Computed values

We ran r2SCAN shifted to the HSE06 gap on 6H-perovskite Ba4O9Sb2 in P63/mmc and found that its ordinary refractive index at 589 nm is 1.88 and its nc(589 nm) is 1.89. When Bi4LaPaSr2 in P2/m is calculated with r2SCAN+rVV10, the 5d orbital population per La atom (occupied states) is 1.9, the 4f orbital population per La atom (occupied states) is 0.2, the barycentre of the filled part of the La 4f band referenced to the valence band edge Ev is -0.91 eV, the 6d orbital population per Pa atom (occupied states) is 2.8, the 5f orbital population per Pa atom (occupied states) is 1.6 and the barycentre of the filled part of the Pa 5f band referenced to the valence band edge Ev is -0.86 eV. We ran r2SCAN+rVV10 on patronite S4V and found that its incompressibility is 22 GPa. When O4TeZn in Pnc2 is calculated with r2SCAN, the band-gap shift per unit pressure is 26.7 meV/GPa, the computed derivative of the band gap with respect to ln V is -4.33 eV, the computed dE_g^dir/d ln V is -4.33 eV and the modulus of hydrostatic compression is 162 GPa. We ran r2SCAN on Fe5Rh6Zn in Immm and found that its worst-axis resistivity scaling figure of merit ρ0 × λ is 18.5 ×10⁻¹⁶ Ω m² and its current spin polarisation P is 75 %. When AgAuIn in P4/nmm is calculated with r2SCAN, the intensity reflection coefficient at 450 nm is 67 %, the intensity reflection coefficient at 550 nm is 69 %, the intensity reflection coefficient at 633 nm is 78 % and the intensity reflection coefficient at 650 nm is 80 %. We ran r2SCAN on Cu6GeNiS8 in F-43m and found that its density of states at the Fermi level is 0.70 per eV per atom. We ran r2SCAN on Sr3Pd7Pt2 in R-3m and found that its free-carrier plasma energy without interband screening is 2.57 eV, its smallest eigenvalue of the unscreened plasma frequency tensor is 2.50 eV, its lowest plasmon energy ħω_pl is 8.50 eV, its plasmonic FOM (−Re ε/Im ε) at 633 nm is 0.15, its solar absorptance at zero transmittance is 41 % and its visible light transmittance of a 10 nm film is 25 %. When KNpO5Sr2 in Immm is calculated with r2SCAN, the computed Eg is 1.19 eV. When LaNi8Si3 in C2/c is calculated with r2SCAN, the 5d orbital population per La atom (occupied states) is 2.5, the DOS-weighted average of E − EF over occupied La 5d states is -3.14 eV, the 4f orbital population per La atom (occupied states) is 0.2, the DOS-weighted average of E − EF over occupied La 4f states is -2.10 eV, the 3d orbital population per Ni atom (occupied states) is 8.9 and the DOS-weighted average of E − EF over occupied Ni 3d states is -2.11 eV. We ran r2SCAN on Co8PtZr3 in R3m and found that its net spin moment is 0.87 μB per atom. When C18H24CuN2O12 in P-1 is calculated with r2SCAN+rVV10, the EFG tensor eigenvalue Vzz for N is 2.17 ×10²¹ V/m², the N quadrupolar asymmetry parameter ηQ is 0.95, the size of the N NMR quadrupolar coupling CQ is 1.07 MHz, the highest zero-field quadrupole resonance frequency of the N nuclei is 1.06 MHz, the EFG tensor eigenvalue Vzz for Cu is -12.3 ×10²¹ V/m² and the Cu quadrupolar asymmetry parameter ηQ is 0.16. When Ti5BSb3 in P63/mcm is calculated with r2SCAN, the incompressibility is 126 GPa. We ran r2SCAN shifted to the HSE06 gap on Cu2GaO7Sr2Y in Ima2 and found that its photon energy at which the direct absorption coefficient reaches 1 μm⁻¹ is 3.49 eV, its computed onset energy in excess of the band gap Eg is 0.71 eV, its photon energy at which the direct absorption coefficient reaches 10 μm⁻¹ is 3.55 eV, its absorption coefficient at 589 nm from direct transitions is 0.00 per μm and its limiting efficiency of a 0.5-micrometre-thick solar cell based on the direct absorption spectrum is 1.0 %. We ran r2SCAN on Sc2WRu5B2 in P4/mbm and found that its intensity reflection coefficient at 450 nm is 55 %, its intensity reflection coefficient at 550 nm is 56 %, its intensity reflection coefficient at 633 nm is 53 % and its intensity reflection coefficient at 650 nm is 53 %. We ran r2SCAN on C2OSc4 in R-3m (remark: elastically unstable) and found that its elastic modulus c11 is 267 GPa, its elastic modulus c12 is 71.8 GPa, its elastic modulus c13 is 29.9 GPa, its elastic modulus c33 is 202 GPa, its elastic modulus c44 is -13.1 GPa and its elastic modulus c14 is 2.1 GPa. When O12Rb2TcU3 in R-3m is calculated with r2SCAN, the magnetic polarization J is 0.11 T. When C13H10Cl2O3S in P-1 is calculated with r2SCAN+rVV10, the ΔHf is -0.21 eV per atom. We ran r2SCAN+rVV10 on AsBaBiPt in Cmcm and found that its worst-axis resistivity scaling figure of merit ρ0 × λ is 78.2 ×10⁻¹⁶ Ω m². We ran r2SCAN on Al4Co3Zn in P4/mmm and found that its elastic modulus c11 is 236 GPa, its elastic modulus c12 is 110 GPa, its elastic modulus c13 is 109 GPa, its elastic modulus c33 is 205 GPa, its elastic modulus c44 is 125 GPa and its elastic modulus c66 is 130 GPa. We ran r2SCAN on ordered Zr0.75Ti0.25N in Pm-3m and found that its interband ε2 at 0.5 eV is 47, its interband ε2 at 0.75 eV is 14, its interband ε2 at 1 eV is 7.1, its interband ε2 at 1.25 eV is 5.2, its interband ε2 at 1.5 eV is 4.5 and its interband ε2 at 2 eV is 1.2. When K3O7Si2Tb in P63/mcm is calculated with r2SCAN, the density of states effective mass for electrons is 0.57 m_0, the conduction-band effective DOS at 300 K is 1.1e+19 cm^-3, the energy distance from the lowest conduction band to the next is 0.52 eV, the effective mass (holes) is 2.2 m_0, the m*_DOS,h is 2.6 m_0 and the Nv at 300 K is 1e+20 cm^-3. We ran r2SCAN on AlCrPt6 in P4/mmm and found that its Cr 3d contribution to N(EF) in states per eV per Cr atom is 2.03, its Pt 5d contribution to N(EF) in states per eV per Pt atom is 0.99 and its Al 3p contribution to N(EF) in states per eV per Al atom is 0.12. We ran r2SCAN on FeIr2Al8 in Immm and found that its computed band gap including spin-orbit coupling is 0.00 eV.